Simulation summary

crystal	symmetry	case	functional	remark	result
TaSi6C3Ge4	R3m	-	PET-MAD-S 1.6 (machine-learned potential)	-	G$_H$ 56.45 GPa; Young's modulus (Voigt–Reuss–Hill average) 145.4 GPa; single-crystal elastic constant C11 177.9 GPa; single-crystal elastic constant C12 61.82 GPa; single-crystal elastic constant C13 76.83 GPa; single-crystal elastic constant C33 262.9 GPa
BaZnSb$_2$	P4/nmm	+2.4% (001) biaxial strain, out-of-plane dimension fixed	rev-vdW-DF2	-	strain energy 10.98 meV per atom; average in-plane stress (tensile positive) 2.189 GPa
2H-copper aluminum oxide	-	+4.5% shear, axes [1$\bar{1}$00] and [0001]	PBEsol+D3(BJ)	-	theoretical bandgap energy 1.95 eV
Pd$_3$Pt$_3$Ge$_8$	Pm	Pm ordered phase, 75% dissimilar pairs	r2SCAN meta-GGA	-	volume 17.5 Å3/atom
NiAgPd$_3$Al	P$\bar{6}$m2	-	LDA+SOC	doubtful	D(E) averaged from about 0.2 eV below to about 0.2 eV above E$_F$ 0.480 states/eV per atom
BiAsTe$_3$	R3m	-	r2SCAN+D3(BJ)	-	volume 31.3 Å3/atom
C$_2$F$_6$Se	P2$_1$/m	at 4.5 GPa	HSE06+D3	doubtful: two programs disagree under rev-vdW-DF2	volume 11.9 Å3/atom
BaMnAlIn2	P4/mmm	-	rMS-RPBEl	-	volume 25.0 Å3/atom
CuCrO$_2$ (cuprous chromite)	P6$_3$/mmc	↑↓↑↓ spin order	DD-PBE0	-	net magnetic moment μ 0.00 Bohr magnetons per atom
BiInTeSe	R3m	-	SevenNet-0 (machine-learned potential)	doubtful: it relaxed to a cell whose proportions differ from the given one's by over 8%; without LO-TO splitting	highest Γ-point phonon frequency 123 1/cm
Sc$_4$TaCd$_5$	P4/mmm	-	optB88-vdW	doubtful: it includes the strain energy of another functional's geometry	formation energy per atom -0.18 eV per atom
TaFe$_2$Al	P4/mmm	-	PET-OMat-S (machine-learned potential)	-	formation energy per atom -0.35 eV per atom